DFT results

When an O atom (neighbours Ga at 1.78 Å (which has 4 O), In at 2.05 Å (5 O), Zn at 2.10 Å (5 O)) in amorphous In-Ga-Zn oxide (In:Ga:Zn = 1:1:2) (defect-free, quenched sample 5, 1 eV broadening, energy scale calibrated to ZnO's measured peak) is calculated with r2SCAN with a full core hole (remark: not checked against measurements; a learned potential made the glass), the peak cross-section of the O K-edge absorption (1st of 5 peaks) is 0.79 Mb, the peak cross-section of the O K-edge absorption (2nd of 5 peaks) is 0.76 Mb, the peak cross-section of the O K-edge absorption (3rd of 5 peaks) is 0.74 Mb, the peak cross-section of the O K-edge absorption (4th of 5 peaks) is 0.51 Mb and the peak cross-section of the O K-edge absorption (5th of 5 peaks) is 0.44 Mb. We ran LAK with a full core hole on r2SCAN geometries on an O atom (neighbours Zn at 1.93 Å (which has 4 O), Zn at 1.97 Å (4 O), Zn at 1.97 Å (4 O), In at 2.20 Å (5 O); 2.74 Å from the defect) at an O vacancy (charge 0; the missing O was bonded to 2 In and 2 Zn; nearest metals Zn at 1.7 Å, In at 2.1 Å, In at 2.1 Å, Zn at 2.7 Å and Zn at 3.3 Å) in non-crystalline In-Zn oxide of metal composition In:Zn = 1:2 (1 eV broadening, energy scale calibrated to ZnO's measured peak) (remark: not checked against measurements; a learned potential made the glass; it may ionize in a larger cell) and found that its peak cross-section of the O K-edge absorption (1st of 3 peaks) is 0.84 Mb, its peak cross-section of the O K-edge absorption (2nd of 3 peaks) is 0.38 Mb and its peak cross-section of the O K-edge absorption (3rd of 3 peaks) is 0.39 Mb. We ran r2SCAN with half a core hole on an O atom (of a hydroxyl; neighbours Ga at 1.88 Å (which has 4 O), Zn at 2.00 Å (5 O); H at 0.966 Å; 0.97 Å from the defect) at interstitial H (charge +1; as a hydroxyl; nearest metals Ga at 2.4 Å, Zn at 2.4 Å, Ga at 3.0 Å, Zn at 3.1 Å and Zn at 3.5 Å) in non-crystalline Ga-Zn oxide of metal composition Ga:Zn = 1:1 (1 eV broadening, energy scale calibrated to ZnO's measured peak) (remark: not checked against measurements; a learned potential made the glass) and found that its peak cross-section of the O K-edge absorption (1st of 2 peaks) is 1.67 Mb and its peak cross-section of the O K-edge absorption (2nd of 2 peaks) is 0.66 Mb. When an O atom (neighbours In at 2.16 Å (which has 6 O), In at 2.16 Å (5 O), In at 2.18 Å (5 O), In at 2.24 Å (6 O)) in amorphous 3:2:1 indium-gallium-zinc oxide (defect-free, quenched sample 7, 1 eV broadening, energy scale calibrated to ZnO's measured peak) is calculated with r2SCAN with a full core hole (remark: not checked against measurements; a learned potential made the glass), the peak cross-section of the O K-edge absorption (1st of 2 peaks) is 1.14 Mb and the peak cross-section of the O K-edge absorption (2nd of 2 peaks) is 1.07 Mb. We ran r2SCAN with a full core hole on an O atom (neighbours Zn at 1.96 Å (which has 4 O), Zn at 1.97 Å (5 O), In at 2.14 Å (5 O), In at 2.15 Å (6 O)) in amorphous 2:1:2 indium-gallium-zinc oxide (defect-free, quenched sample 7, 1 eV broadening, energy scale calibrated to ZnO's measured peak) (remark: not checked against measurements; a learned potential made the glass) and found that its peak cross-section of the O K-edge absorption (1st of 4 peaks) is 0.72 Mb, its peak cross-section of the O K-edge absorption (2nd of 4 peaks) is 1.05 Mb, its peak cross-section of the O K-edge absorption (3rd of 4 peaks) is 0.87 Mb and its peak cross-section of the O K-edge absorption (4th of 4 peaks) is 0.43 Mb. When an O atom (neighbours Zn at 1.85 Å (which has 3 O), Zn at 1.93 Å (4 O), In at 2.04 Å (4 O); 2.91 Å from the defect) at an O vacancy (charge 0; the missing O was bonded to 1 In and 1 Ga; nearest metals In at 1.6 Å, Ga at 1.6 Å, In at 3.2 Å, Zn at 3.6 Å and Ga at 3.8 Å) in low-density amorphous structure of InGaZnO$_{4}$ at 4.75 grams per cubic centimetre (1 eV broadening, energy scale calibrated to ZnO's measured peak) is calculated with r2SCAN with a full core hole (remark: not checked against measurements; a learned potential made the glass), the peak cross-section of the O K-edge absorption (1st of 3 peaks) is 1.35 Mb, the peak cross-section of the O K-edge absorption (2nd of 3 peaks) is 0.63 Mb and the peak cross-section of the O K-edge absorption (3rd of 3 peaks) is 0.49 Mb. We ran r2SCAN with half a core hole on an O atom (neighbours In at 2.01 Å (which has 5 O), In at 2.12 Å (4 O), In at 2.15 Å (6 O); 3.02 Å from the defect) at an O vacancy (charge 0; the missing O was bonded to 3 In and 1 Ga; nearest metals In at 1.8 Å, Ga at 1.9 Å, In at 2.6 Å, In at 3.4 Å and In at 3.6 Å) in amorphous 2:1:1 indium-gallium-zinc oxide (1 eV broadening, energy scale calibrated to ZnO's measured peak) (remark: not checked against measurements; a learned potential made the glass) and found that its peak cross-section of the O K-edge absorption (1st of 2 peaks) is 0.90 Mb and its peak cross-section of the O K-edge absorption (2nd of 2 peaks) is 0.93 Mb. We ran LAK with a full core hole on r2SCAN geometries on the mean spectrum of 8 random O atoms in amorphous In-Ga oxide (In:Ga = 3:1) (defect-free, quenched sample 6, 1 eV broadening, energy scale calibrated to ZnO's measured peak) (remark: not checked against measurements; a learned potential made the glass) and found that its peak cross-section of the O K-edge absorption (1st of 2 peaks) is 0.89 Mb and its peak cross-section of the O K-edge absorption (2nd of 2 peaks) is 0.69 Mb. When an O atom (neighbours Ga at 1.92 Å (which has 5 O), Zn at 1.98 Å (5 O), Zn at 1.98 Å (4 O), Ga at 2.14 Å (4 O); 2.7 Å from the defect) at an O vacancy (charge 0; the missing O was bonded to 1 In, 1 Ga and 2 Zn; nearest metals Ga at 1.7 Å, In at 1.9 Å, Zn at 2.0 Å, Zn at 2.6 Å and Ga at 2.8 Å) in amorphous 2:1:3 indium-gallium-zinc oxide (1 eV broadening, energy scale calibrated to ZnO's measured peak) is calculated with r2SCAN with a full core hole (remark: not checked against measurements; a learned potential made the glass; it may ionize in a larger cell), the peak cross-section of the O K-edge absorption (1st of 3 peaks) is 0.99 Mb, the peak cross-section of the O K-edge absorption (2nd of 3 peaks) is 0.81 Mb and the peak cross-section of the O K-edge absorption (3rd of 3 peaks) is 0.83 Mb. We ran LAK with a full core hole on r2SCAN geometries on an O atom (neighbours Ga at 1.84 Å (which has 4 O), Ga at 1.85 Å (4 O), Ga at 1.87 Å (4 O)) in amorphous 1:4:1 indium-gallium-zinc oxide (defect-free, quenched sample 3, 1 eV broadening, energy scale calibrated to ZnO's measured peak) (remark: not checked against measurements; a learned potential made the glass) and found that its peak cross-section of the O K-edge absorption (1st of 2 peaks) is 1.28 Mb and its peak cross-section of the O K-edge absorption (2nd of 2 peaks) is 1.03 Mb. When an O atom (neighbours Zn at 1.92 Å (which has 4 O), In at 2.10 Å (4 O), In at 2.14 Å (5 O), Zn at 2.27 Å (5 O)) in amorphous 1:1:4 indium-gallium-zinc oxide (defect-free, quenched sample 5, 1 eV broadening, energy scale calibrated to ZnO's measured peak) is calculated with LAK with a full core hole on r2SCAN geometries (remark: not checked against measurements; a learned potential made the glass), the peak cross-section of the O K-edge absorption (1st of 4 peaks) is 1.07 Mb, the peak cross-section of the O K-edge absorption (2nd of 4 peaks) is 0.97 Mb, the peak cross-section of the O K-edge absorption (3rd of 4 peaks) is 0.44 Mb and the peak cross-section of the O K-edge absorption (4th of 4 peaks) is 0.51 Mb. We ran LAK with a full core hole on r2SCAN geometries on an O atom (neighbours Ga at 1.87 Å (which has 4 O), In at 2.15 Å (5 O), In at 2.18 Å (6 O); 2.6 Å from the defect) at an O vacancy (charge +2; the missing O was bonded to 1 In and 2 Ga; nearest metals Ga at 2.2 Å, In at 2.3 Å, Ga at 2.4 Å, Ga at 3.4 Å and Zn at 3.5 Å) in amorphous In-Ga-Zn oxide (In:Ga:Zn = 2:3:1) (1 eV broadening, energy scale calibrated to ZnO's measured peak) (remark: not checked against measurements; a learned potential made the glass) and found that its peak cross-section of the O K-edge absorption (1st of 2 peaks) is 1.31 Mb and its peak cross-section of the O K-edge absorption (2nd of 2 peaks) is 0.82 Mb. We ran LAK with a full core hole on r2SCAN geometries on an O atom (neighbours Ga at 1.86 Å (which has 4 O), Ga at 1.88 Å (5 O), Zn at 1.96 Å (4 O)) in non-crystalline Ga-Zn oxide of metal composition Ga:Zn = 1:2 (defect-free, quenched sample 5, 1 eV broadening, energy scale calibrated to ZnO's measured peak) (remark: not checked against measurements; a learned potential made the glass) and found that its peak cross-section of the O K-edge absorption (1st of 2 peaks) is 1.28 Mb and its peak cross-section of the O K-edge absorption (2nd of 2 peaks) is 0.47 Mb. We ran r2SCAN with half a core hole on an O atom (neighbours Ga at 1.90 Å (which has 5 O), Ga at 1.91 Å (4 O), In at 2.25 Å (6 O), In at 2.43 Å (6 O); 3.97 Å from the defect) at an O vacancy (charge +2; the missing O was bonded to 1 In and 2 Ga; nearest metals Ga at 2.1 Å, In at 2.4 Å, Ga at 2.6 Å, In at 3.3 Å and In at 3.3 Å) in non-crystalline In-Ga oxide of metal composition In:Ga = 2:1 (1 eV broadening, energy scale calibrated to ZnO's measured peak) (remark: not checked against measurements; a learned potential made the glass) and found that its peak cross-section of the O K-edge absorption (1st of 2 peaks) is 1.08 Mb and its peak cross-section of the O K-edge absorption (2nd of 2 peaks) is 1.08 Mb. When the mean spectrum of 8 random O atoms in amorphous 2:2:1 indium-gallium-zinc oxide (defect-free, quenched sample 7, 1 eV broadening, energy scale calibrated to ZnO's measured peak) is calculated with LAK with a full core hole on r2SCAN geometries (remark: not checked against measurements; a learned potential made the glass), the peak cross-section of the O K-edge absorption (1st of 2 peaks) is 1.01 Mb and the peak cross-section of the O K-edge absorption (2nd of 2 peaks) is 0.77 Mb. When an O atom (of a hydroxyl; neighbours Ga at 1.95 Å (which has 5 O), Ga at 2.06 Å (5 O), In at 2.39 Å (6 O); H at 0.973 Å; 0.97 Å from the defect) at interstitial H (charge +1; as a hydroxyl; nearest metals Ga at 2.3 Å, Ga at 2.4 Å, In at 2.8 Å, Ga at 3.0 Å and Ga at 3.0 Å) in non-crystalline In-Ga oxide of metal composition In:Ga = 1:2 (1 eV broadening, energy scale calibrated to ZnO's measured peak) is calculated with r2SCAN with half a core hole (remark: not checked against measurements; a learned potential made the glass), the peak cross-section of the O K-edge absorption (1st of 3 peaks) is 1.16 Mb, the peak cross-section of the O K-edge absorption (2nd of 3 peaks) is 1.38 Mb and the peak cross-section of the O K-edge absorption (3rd of 3 peaks) is 1.18 Mb.